First-principles data

| formula | space group | system | method | remark | static dielectric constant | measured |
|---|---|---|---|---|---|---|
| hexagonal La₂O₂S | - | (101̄0) plane strained biaxially by +2.4%, remaining dimensions unchanged | GGA-PBEsol | - | 18.6 | - |
| CaZnO2 | R3m | - | GGA-PBEsol | - | 9.9 | - |
| ordered Sc₀.₅In₀.₅N | P4/mmm, #123 | - | GGA-PBEsol | doubtful | 64.2 | - |
| tetragonal PbTiO3 | P4mm | - | GGA-PBEsol | doubtful | 77.7 | static permittivity 200 (tetragonal perovskite, 298 K) |
| PbF4 | I4/mmm | - | PBE+D3(BJ) | - | 10.1 | - |
| CdZnIn4O8 | F-43m | - | GGA-PBE | doubtful | 12.2 | - |
| 2H-WSe₂ | - | at 1.5 GPa | PBE+D3(BJ) | - | 13.7 | WSe2 (P63/mmc) at ambient pressure: static permittivity 16 (in the basal plane) |
| icosahedral boron arsenide (B₆As) | - | - | GGA-PBEsol | - | 8.2 | - |